* Sc₃Rh₂PdGa₃ (space group P31m): r2SCAN meta-GGA average DOS within approximately ±0.4 eV of the Fermi level 0.641 states/eV per atom
* Nb₁₀Ge₇ (space group P-31m), neutral hydrogen interstitial, Nb-rich case, periodic cell with 34 atoms: r2SCAN meta-GGA defect formation enthalpy ΔHf -0.1 eV
* Li₂In₂STe₃ (space group C2), neutral vacant tellurium site (site 2 of 2), 32 atoms per supercell, pure elements as reference: HSE06 hybrid DFT defect formation enthalpy ΔHf 2.1 eV
* Mo₃VTe₈ (space group P-6m2), neutral vanadium antisite on the tellurium site (site 1 of 4), 36 atoms per supercell, pure elements as reference: SOGGA (remark: doubtful: it includes the strain energy of another functional's geometry) defect formation enthalpy ΔHf 3.0 eV